Mo2S3Se (P3m1, No. 156), +2.4% shear strain between [11-20] and [0001]; DFT-LDA (remark: doubtful); electron effective mass m*: 0.52 mₑ
H2CdTiO4 (Pm); DFT (PBEsol); electron effective mass m*: 1.59 mₑ
Hf2TiO6 (P-3m1, No. 164), on the lattice of Hf2ZrO6; PW91; electron effective mass m*: 2.35 mₑ
Ba2ZrTiO6 (Pmm2, No. 25), at 4 GPa; DFT (PBE); electron effective mass m*: 0.75 mₑ
GaIn3O6 (R3); DFT (PBEsol); electron effective mass m*: 0.16 mₑ
MgZnTi2O6 (R3, No. 146); WC; electron effective mass m*: 3.12 mₑ
Li2CuW2O8 (P-1), -1.5% uniaxial strain along [100]; DFT (PBE); electron effective mass m*: 1.14 mₑ
SnSe2 (tin(IV) selenide), isolated sheet; DFT (r2SCAN); electron effective mass m*: 0.33 mₑ
Pb2TiSiO6 (P4/mmm, No. 123); DFT (PBEsol) (remark: doubtful); electron effective mass m*: 1.37 mₑ
AgAsO3 (R3m, No. 160); DFT (r2SCAN); electron effective mass m*: 0.33 mₑ
α-sodium metaaluminate, +2.4% biaxial strain in the (0001) plane; GLLB-SC; electron effective mass m*: 0.44 mₑ
α-magnesium hydride, at 4 GPa; vdW-DF-C09; electron effective mass m*: 0.50 mₑ
Mg4ZrN4 (P-43m, No. 215); TPSS; electron effective mass m*: 0.37 mₑ
SnSi7C8 (P3m1, No. 156); DFT (PBE); electron effective mass m*: 0.39 mₑ
In4GaN5 (R-3m, No. 166); DFT (PBEsol) (remark: doubtful: the gap is so narrow that the bands may be inverted); electron effective mass m*: 0.08 mₑ
KScHf2O6 (Amm2); DFT (PBE) (remark: doubtful); electron effective mass m*: 2.31 mₑ
NaN3 (C2/m), at 1.5 GPa; PBEsol+D3(BJ); electron effective mass m*: 1.01 mₑ
SrCaZr2O6 (P4/mmm, No. 123); DFT (PBE); electron effective mass m*: 0.52 mₑ
MgZnO2 (R-3m), +1% biaxial strain in the (0001) plane; RPBE; electron effective mass m*: 0.25 mₑ
NaAgCl2 (R3m, No. 160); WC; electron effective mass m*: 0.39 mₑ
BaSr2Sn3O9 (P4/mmm, No. 123), -1.6% biaxial strain in the (001) plane; DFT (PBEsol); electron effective mass m*: 0.20 mₑ
YScAl2N4 (P2/m); DFT (r2SCAN); electron effective mass m*: 0.36 mₑ
HfZr3O8 (Amm2, No. 38), +1% uniaxial strain along [100]; DFT (PBE); electron effective mass m*: 0.83 mₑ
W2Mo2S7Se (Cm, No. 8), +2.4% biaxial strain in the (100) plane, other dimensions held; GFN1-xTB (tight binding); electron effective mass m*: 0.78 mₑ